First-principles data

Formula  Space group  Case  Functional  Result
monoclinic NiB36N36  C2/m, no. 12  -  r2SCAN+rVV10  K0 141 GPa
orthorhombic YGe3  Cmcm, no. 63  (170) slab  DFT (LDA)  surface energy per unit area 1.15 J m-2
tetragonal SnCd3Li2P4  I-42m, no. 121  -  DFT (r2SCAN)  r2SCAN electronic dielectric constant 10.65
3R-MoSe2  -  -  r2SCAN+rVV10  average volume per atom 20.7 Å^3/atom
orthorhombic ZnRhP  Pnma, no. 62  -  DFT (r2SCAN)  average volume per atom 14.2 Å^3/atom
YGa2  P6/mmm  (11-20) surface  DFT (r2SCAN)  surface energy per unit area 1.40 J m-2
Ba3Lu2O6  I4/mmm  -  DFT (r2SCAN)  magnetization M 0.00 μB/atom
tetragonal TaZrC2  I41/amd, no. 141  -  DFT (r2SCAN)  average volume per atom 12.0 Å^3/atom